r2SCAN meta-GGA run on AlBa2LiO4 (space group Cmc2_1) finished: volume per atom = 17.9 Å³ per atom
r²SCAN+rVV10 run on K3BiO3 (space group I-43m) finished: volume per atom = 21.3 Å³ per atom
r²SCAN+U run on VAl2O4 (space group Pmma) finished: volume per atom = 9.8 Å³ per atom
r2SCAN meta-GGA run on NbTa2C3 (space group P6_3/mmc) finished: volume per atom = 11.1 Å³ per atom
r²SCAN+rVV10 run on SrTi4Zn (space group P-3m1) finished: volume per atom = 23.2 Å³ per atom
r²SCAN+rVV10 run on In2Zr2Si3Te (space group Pmmm) finished: volume per atom = 21.0 Å³ per atom
r2SCAN meta-GGA run on Cu3SeCl2 (space group Imm2) finished: volume per atom = 19.8 Å³ per atom
r2SCAN meta-GGA run on IrInBi12Y2O24 (space group R-3) finished: volume per atom = 16.6 Å³ per atom
r2SCAN meta-GGA run on W3Tl8O13 (space group P2) finished: volume per atom = 19.6 Å³ per atom
HSE06 hybrid DFT run on In8Ga7Al16RhO48 (space group P2) finished: volume per atom = 11.6 Å³ per atom
DFT (PBEsol) run on Pd13Be11Zn2 (space group Cmmm) finished: volume per atom = 11.4 Å³ per atom
r²SCAN+rVV10 run on SnAsBr (space group I41/a) finished: volume per atom = 31.4 Å³ per atom